Computed values

## α-cristobalite SiO<sub>2</sub>(101) with 4.9 Q³ silanols/nm², C atom (in C4H12NO3Si; bonded to 3 H and C; one of 3 alike) of the adsorbed product of the step O-SiH2(NHtBu)* + O3 → O-SiH(NHtBu)(OOOH)* (earlier: SiH2(NHtBu)2 binds at O-H and loses NHtBu as tBuNH2), 0.61 nm⁻² coverage
HSE06 ΔSCF on r2SCAN+rVV10 geometries results
remark: its lab check passed, but had no case like this; the product may have lower forms
binding energy E<sub>b</sub> of the carbon 1s level with respect to the vacuum level of the surface without adsorbates (calibrated to one measured line): 290.26 eV

## NH<sub>2</sub>- and NH-covered beta-phase Si<sub>3</sub>N<sub>4</sub>(0001) (6.0 and 6.0 per nm², respectively), C atom (in a molecule with no bond to the surface; bonded to 3 H and N; one of 4 alike) of intact adsorbed Zr(NEtMe)4, 0.67 nm⁻² coverage
PBEsol ΔSCF on r2SCAN+rVV10 geometries results
remark: its lab check passed, but had no case like this
binding energy E<sub>b</sub> of the carbon 1s level with respect to the vacuum level of the surface without adsorbates (calibrated to one measured line): 289.60 eV

## clean monoclinic HfO<sub>2</sub>(001) slab, C atom (bonded to 3 H and C; one of 2 alike) of intact adsorbed Ru(EtCp)2, 0.95 nm⁻² coverage
HSE06 ΔSCF on r2SCAN+rVV10 geometries results
remark: its lab check passed, but had no case like this; the surface is metastable, as it has a lower form; partly dissociated, with a bond stretched by over 18%; a bond of the surface opens
binding energy E<sub>b</sub> of the carbon 1s level with respect to the vacuum level of the surface without adsorbates (calibrated to one measured line): 290.26 eV

## hydroxylated α-Al<sub>2</sub>O<sub>3</sub>(0001) surface with 15.3 bridging OH groups per nm², C atom (bonded to H and 3 C; one of 3 alike) of intact adsorbed Al(iBu)3, 0.73 nm⁻² coverage
PBEsol ΔSCF on r2SCAN+rVV10 geometries results
remark: its lab check passed, but had no case like this
binding energy E<sub>b</sub> of the carbon 1s level with respect to the vacuum level of the surface without adsorbates (calibrated to one measured line): 288.78 eV